First-principles data

bare Si₀.₅Ge₀.₅(100) in the p(2×2) buckled-dimer reconstruction, reaction PH2(tBu) → PH2* + tBu* (PH2(tBu) = (tert-butyl)phosphine), 1.22 nm² cell; r2SCAN+rVV10 (remark: one random arrangement of the alloy); newly formed P-Ge bond length in the product: 2.36 angstrom; newly formed C-Si bond length in the product: 1.93 angstrom